DFT results

a-InGaZnO4 (cooling rate 270 K/ps), O atom (bonded to 2 In and 1 Zn; 3.49 Å from the defect) at an O vacancy holding one H (charge -1; as H on metal; the missing O was bonded to 1 In and 3 Zn; nearest metals In at 1.6 Å, In at 1.8 Å, Zn at 2.0 Å, Zn at 3.6 Å and In at 3.9 Å) | HSE06 on r2SCAN geometries (remark: such values missed their lab check; a learned potential made the glass; metals trap two of the electrons, and in HSE06 such forms are almost never as stable as charge +1; includes a lasting rearrangement of the glass) | NQCC C_Q for ¹⁷O 5.68 MHz